DFT results

Pb2BiTaO6 (lead bismuth tantalum oxide) (No. 123); r2SCAN; D(E) averaged from about 0.2 eV below to about 0.2 eV above EF: 0.162 states/eV per atom
W3S5Se (No. 8), biaxial ε∥ = +2%, (001) plane; PBE+D3(BJ) (remark: doubtful); average high-frequency dielectric constant: 12.38; directionally averaged long-wavelength refractive index: 3.519
NaLi3H4 (sodium lithium hydride) (No. 47), biaxial ε∥ = +0.75%, (100) plane; PBE; atomic volume: 9.8 Å³/atom
NiAs-type CuSn; WC; electronic DOS g(EF): 0.324 states/eV per atom; average vF: 11.61 10⁵ m/s
SbVC2 (No. 160); PBE+D3(BJ); heat of formation: 0.78 eV atom⁻¹
intermetallic Ni2AuSn (No. 63), biaxially strained by +2.4% in the (001) plane, cell otherwise fixed; vdW-DF-C09; D(E) averaged from about 0.2 eV below to about 0.2 eV above EF: 0.587 states/eV per atom
strontium aluminum tantalate (Sr2AlTaO6) (No. 123); SevenNet-l3i5 (machine-learned potential); atomic volume: 12.4 Å³/atom
HfZrO4 (Pc); PBEsol; hole effective mass mh* harmonically averaged over directions: 1.919 m₀